Q: What does transition-state theory on HSE06-D3(BJ)//r²SCAN+rVV10 give for bis(acetylacetonato)dicarbonylruthenium adsorbed on a full inhibitor layer of (dimethylamino)trimethylsilane (bound by SiMe3(NMe2) + H* → SiC3H9* + C2H7N; 2.8 per nm²), less one molecule per cell, on amorphous SiO$_2$ with 4.1 OH/nm² (lateral cell area: 1.45 nm²) (remark: not checked against measurements; crowded by its periodic images; one patch of a glass that a learned potential made; the slab has a lower form; with estimated vibrations)?
A: The activation energy for molecular desorption from the Arrhenius equation at 250 °C is 0.66 eV, the decadic logarithm of the molecular desorption rate constant in s⁻¹ at 150 °C is 10.8 and the decadic logarithm of the molecular desorption rate constant in s⁻¹ at 250 °C is 12.3.